formula, system, theory, remark, "trap energy ET − EV for the 0/-1 transition, with EV of 4H-SiC [eV]", (0/-1) level below EC of 4H-SiC [eV], defect level (0/-1) above EV of a-SiO2 [eV], "separation between the amorphous SiO2 conduction-band edge and the 0/-1 trap level, EC − Et [eV]"
"a C dangling bond (backed by three Si, a C adatom over a second-layer C) near the interface of SiO2 on the polar faces of 4H-SiC", "0.4 Å into the amorphous SiO2 from interface 1, the Si face, (0001), of 4H-SiC against SiO2", HSE06 hybrid DFT, one site in one model; one charge is only metastable; this method missed its lab check, 3.26, -0.13, 5.47, 2.01